Simulation summary

We ran HSE06 on NiC in Cmcm and found that its theoretical bandgap energy is 0.00 eV.
We ran r2SCAN on La2NiPtGe4 in Amm2 (1 + 1 superlattice) and found that its cell volume per atom is 20.3 Å^3/atom.
We ran LDA on L12 TiZn3 in Pm-3m (remark: doubtful: it includes the strain energy of another functional's geometry) and found that its formation energy is -0.21 eV atom⁻¹.
We ran HSE06 on CdHgSe2 in P-4m2 (1 + 1 superlattice) and found that its theoretical bandgap energy is 0.30 eV.
When Mg2RuAg in P4/mmm is calculated with rev-vdW-DF2, the DOS near E_F (about ±0.4 eV) is 0.548 states/eV per atom.
When Cu4TiGeS6 in Cm is calculated with PET-MAD-S 1.6 (machine-learned potential), the B_0 is 79 GPa.
When Ti2Pt in I4/mmm is calculated with r2SCAN, the DOS near E_F (about ±0.4 eV) is 0.642 states/eV per atom.
When SrO in P63/mmc is calculated with LDA, the B_0 is 100 GPa. Measurements on SrO (rock salt, Fm-3m) find a bulk modulus of 89.26 GPa (single crystal, 298 K, isothermal, ultrasonic pulse).
We ran r2SCAN on Ir2GaGe in P21/c (2 + 2 superlattice) and found that its DOS near E_F (about ±0.4 eV) is 0.271 states/eV per atom.
When MnCu4ZnIn2 in P4/mmm is calculated with EV93, the DOS near E_F (about ±0.4 eV) is 0.352 states/eV per atom, the spin polarization around the Fermi energy is -23.80 % and the largest local magnetic moment (spin contribution) is 3.567 Bohr magnetons.
We ran LDA on Hf2ZrTiN2 in Pm (1 + 1 superlattice) (remark: doubtful: it includes the strain energy of another functional's geometry) and found that its formation energy is -1.43 eV atom⁻¹.
We ran r²SCAN+D3(BJ) on a free-standing 2D crystal of HfSSe (two layers, parallel, Se over S) (remark: doubtful) and found that its CBM depth below vacuum is 4.94 eV.